Computed values

At the AM05 level, NiPtCoCu3 (P4mm, #99) shows a magnetic moment of 0.35 μ_B/atom. At the MS-PBEl level, IrNi5 (C2/m) shows a magnetic moment of 0.72 μ_B/atom. At the BEEF-vdW level, CoRh5 (P-3m1, #164) ((0001)-plane biaxial strain: +0.5%) shows a magnetic moment of 0.33 μ_B/atom. At the N12 level, MoPO5 (C2/c) (at 4 GPa) shows a magnetic moment of 0.14 μ_B/atom.